interstitial-type O defect near the interface of a monoclinic HfO2(001) layer on non-crystalline SiO2, 5.4 Å into the amorphous SiO2 from interface 2, bonded to 2 Si at charge 0, bonded to 2 Si at charge -2 | TASK (remark: one site in one model; shallow levels aren't counted; the defect moves or rebonds away from this site) | stable charge state with the Fermi level at the VBM of monoclinic HfO2 0.00 e | charge state of lowest formation energy, Fermi level at the CBM of monoclinic HfO2 -2 e